Computed values

bare Pt(111) surface, surface Pt atom (bonded to 9 Pt, and to Ga of the adsorbate; level with the adsorbate-free surface's top heavy atom; one of 3 alike) beside the adsorbed product of the step GaMe3 → GaMe2* + Me*, coverage 0.94 per nm² | PBEsol ΔSCF on r2SCAN+rVV10 geometries (remark: its lab check passed, but had no case like this; the program warned about the relaxation's electronic state; the product may have lower forms) | core-level Pt 4f7/2 binding energy (from the Fermi level, calibrated to one measured line) 70.86 eV | core-level Pt 4f7/2 binding-energy shift (relative to the substrate's own line) -0.20 eV